Calculated properties

1. orthorhombic Y$_2$HfO$_5$ (Cmcm, No. 63), temperature: 600 K: r2SCAN phonon frequency below which 50% of the heat is carried 60 cm⁻¹, phonon frequency below which 90% of the heat is carried 225 cm⁻¹
2. cubic Pr$_3$Au$_3$Sb$_4$ (I$\bar{4}$3d, No. 220), temperature: 300 K: r²SCAN+rVV10 phonon frequency below which 50% of the heat is carried 29 cm⁻¹, phonon frequency below which 90% of the heat is carried 65 cm⁻¹
3. monoclinic Ru(TeO$_3$)$_2$ (P2$_1$/c, No. 14), temperature: 300 K: r2SCAN phonon frequency below which 50% of the heat is carried 38 cm⁻¹, phonon frequency below which 90% of the heat is carried 109 cm⁻¹
4. monoclinic AsSBr (P2$_1$/c, No. 14), temperature: 300 K: r²SCAN+rVV10 phonon frequency below which 50% of the heat is carried 33 cm⁻¹, phonon frequency below which 90% of the heat is carried 94 cm⁻¹
5. Co3Ru (P-6m2), at 300 K: r2SCAN phonon frequency below which 50% of the heat is carried 141 cm⁻¹, phonon frequency below which 90% of the heat is carried 196 cm⁻¹
6. YbBi2O4I (P4/mmm), at 300 K: r2SCAN phonon frequency below which 50% of the heat is carried 65 cm⁻¹, phonon frequency below which 90% of the heat is carried 282 cm⁻¹
7. monoclinic CdSnSbAs (Cc, No. 9), temperature: 300 K: r²SCAN+rVV10 phonon frequency below which 50% of the heat is carried 24 cm⁻¹, phonon frequency below which 90% of the heat is carried 73 cm⁻¹
8. tetragonal YIn(PO$_4$)$_2$ (I$\bar{4}$m2, No. 119), temperature: 300 K: r2SCAN phonon frequency below which 50% of the heat is carried 84 cm⁻¹, phonon frequency below which 90% of the heat is carried 201 cm⁻¹
9. rhombohedral ordered Ga$_{0.25}$Al$_{1.75}$O$_3$ (R$\bar{3}$, No. 148), temperature: 300 K: r2SCAN phonon frequency below which 50% of the heat is carried 99 cm⁻¹, phonon frequency below which 90% of the heat is carried 300 cm⁻¹
10. CrW3S8 (P-6m2), at 300 K: r²SCAN+rVV10 phonon frequency below which 50% of the heat is carried 102 cm⁻¹, phonon frequency below which 90% of the heat is carried 150 cm⁻¹
11. rhombohedral K$_2$Ta$_4$O$_{11}$ (R$\bar{3}$c, No. 167), temperature: 300 K: r2SCAN phonon frequency below which 50% of the heat is carried 75 cm⁻¹, phonon frequency below which 90% of the heat is carried 326 cm⁻¹
12. alpha-barium pyrophosphate, temperature: 300 K: r2SCAN phonon frequency below which 50% of the heat is carried 45 cm⁻¹, phonon frequency below which 90% of the heat is carried 117 cm⁻¹
13. trigonal ZrGe$_2$O$_6$ (P$\bar{3}$1m, No. 162), temperature: 300 K: r2SCAN phonon frequency below which 50% of the heat is carried 100 cm⁻¹, phonon frequency below which 90% of the heat is carried 275 cm⁻¹
14. triclinic sodium orthotitanate (Na$_4$TiO$_4$) (P$\bar{1}$, No. 2), temperature: 600 K: r2SCAN phonon frequency below which 50% of the heat is carried 64 cm⁻¹, phonon frequency below which 90% of the heat is carried 192 cm⁻¹
15. tetragonal Mg$_3$MnTe$_4$ (P$\bar{4}$m2, No. 115), temperature: 300 K: r²SCAN+rVV10 phonon frequency below which 50% of the heat is carried 29 cm⁻¹, phonon frequency below which 90% of the heat is carried 66 cm⁻¹
16. BaZnTe2O7 (#40), temperature: 300 K: r2SCAN phonon frequency below which 50% of the heat is carried 54 cm⁻¹, phonon frequency below which 90% of the heat is carried 212 cm⁻¹
17. tetragonal KGa$_3$ (I$\bar{4}$m2, No. 119), temperature: 600 K: r2SCAN phonon frequency below which 50% of the heat is carried 34 cm⁻¹, phonon frequency below which 90% of the heat is carried 82 cm⁻¹
18. alpha-PbO2-type SnO2 (Pbcn), at 600 K: r2SCAN phonon frequency below which 50% of the heat is carried 84 cm⁻¹, phonon frequency below which 90% of the heat is carried 241 cm⁻¹
19. ZnS (P3m1), at 300 K: r2SCAN phonon frequency below which 50% of the heat is carried 54 cm⁻¹, phonon frequency below which 90% of the heat is carried 103 cm⁻¹
20. cubic Ca$_4$As$_2$Se (Fd$\bar{3}$m, No. 227), temperature: 600 K: r²SCAN+rVV10 phonon frequency below which 50% of the heat is carried 39 cm⁻¹, phonon frequency below which 90% of the heat is carried 112 cm⁻¹
21. orthorhombic Ba$_2$CaBi$_2$ (Cmc2$_1$, No. 36), temperature: 600 K: r²SCAN+rVV10 phonon frequency below which 50% of the heat is carried 24 cm⁻¹, phonon frequency below which 90% of the heat is carried 56 cm⁻¹
22. stannite Cu$_2$ZnSiTe$_4$ (I$\bar{4}$2m, No. 121), temperature: 600 K: r²SCAN+rVV10 phonon frequency below which 50% of the heat is carried 34 cm⁻¹, phonon frequency below which 90% of the heat is carried 77 cm⁻¹
23. vuagnatite (CaAlSiO$_4$(OH)), temperature: 600 K: r2SCAN phonon frequency below which 50% of the heat is carried 102 cm⁻¹, phonon frequency below which 90% of the heat is carried 268 cm⁻¹
24. SmTaO4 (P2/c), at 600 K: r2SCAN phonon frequency below which 50% of the heat is carried 66 cm⁻¹, phonon frequency below which 90% of the heat is carried 356 cm⁻¹
25. rhombohedral Ba$_3$LaBiS$_6$ (R$\bar{3}$c, No. 167), temperature: 300 K: r²SCAN+rVV10 phonon frequency below which 50% of the heat is carried 35 cm⁻¹, phonon frequency below which 90% of the heat is carried 112 cm⁻¹
26. B27-titanium monoboride, temperature: 300 K: r2SCAN phonon frequency below which 50% of the heat is carried 147 cm⁻¹, phonon frequency below which 90% of the heat is carried 220 cm⁻¹
27. β-potassium ditelluride, temperature: 300 K: r²SCAN+rVV10 phonon frequency below which 50% of the heat is carried 29 cm⁻¹, phonon frequency below which 90% of the heat is carried 52 cm⁻¹
28. FeBr3 (R-3), at 600 K: r²SCAN+U+rVV10 phonon frequency below which 50% of the heat is carried 36 cm⁻¹, phonon frequency below which 90% of the heat is carried 90 cm⁻¹
29. monoclinic Tl$_2$Sc$_2$TeS$_6$ (C2/m, No. 12), temperature: 300 K: r²SCAN+rVV10 phonon frequency below which 50% of the heat is carried 60 cm⁻¹, phonon frequency below which 90% of the heat is carried 256 cm⁻¹
30. ZnTaNbO6 (P21212), at 600 K: r2SCAN phonon frequency below which 50% of the heat is carried 61 cm⁻¹, phonon frequency below which 90% of the heat is carried 287 cm⁻¹
31. AgCuIn2S4 (I-42m), at 300 K: r2SCAN phonon frequency below which 50% of the heat is carried 31 cm⁻¹, phonon frequency below which 90% of the heat is carried 91 cm⁻¹
32. W2C (P-31m), at 300 K: r2SCAN phonon frequency below which 50% of the heat is carried 84 cm⁻¹, phonon frequency below which 90% of the heat is carried 155 cm⁻¹